DFT results

DFT-r2SCAN run on AlIr₅Ti₄ (No. 123) finished: Bader volume averaged over Ti sites = 8.8 Å^3, Bader volume averaged over Ir sites = 21.4 Å^3, Bader volume averaged over Al sites = 5.1 Å^3
r²SCAN+U run on F₇MnY (No. 14) finished: Bader volume averaged over Y sites = 11.8 Å^3, Bader volume averaged over Mn sites = 6.1 Å^3, Bader volume averaged over F sites = 13.8 Å^3
DFT-r2SCAN run on EuO₇TaY₂ (No. 63) finished: Bader volume averaged over Eu sites = 15.4 Å^3, Bader volume averaged over Y sites = 12.2 Å^3, Bader volume averaged over Ta sites = 9.0 Å^3, Bader volume averaged over O sites = 14.0 Å^3
DFT-r2SCAN run on AgBaZn₂ (No. 160) finished: Bader volume averaged over Ba sites = 31.9 Å^3, Bader volume averaged over Ag sites = 26.7 Å^3, Bader volume averaged over Zn sites = 21.9 Å^3
r²SCAN+rVV10 run on Tl2ZrI8 (C2/m) finished: Bader volume averaged over Tl sites = 29.3 Å^3, Bader volume averaged over Zr sites = 14.3 Å^3, Bader volume averaged over I sites = 48.5 Å^3
r²SCAN+U+rVV10 run on V2WBr12 (C2/m) finished: Bader volume averaged over V sites = 10.2 Å^3, Bader volume averaged over W sites = 12.4 Å^3, Bader volume averaged over Br sites = 32.9 Å^3
r²SCAN+rVV10 run on BiGaSnTe (No. 160) finished: Bader volume averaged over Ga sites = 21.1 Å^3, Bader volume averaged over Sn sites = 31.6 Å^3, Bader volume averaged over Bi sites = 39.8 Å^3, Bader volume averaged over Te sites = 43.4 Å^3
DFT-r2SCAN run on LiNbOsAl (F-43m) finished: Bader volume averaged over Li sites = 3.0 Å^3, Bader volume averaged over Nb sites = 15.4 Å^3, Bader volume averaged over Os sites = 31.6 Å^3, Bader volume averaged over Al sites = 8.2 Å^3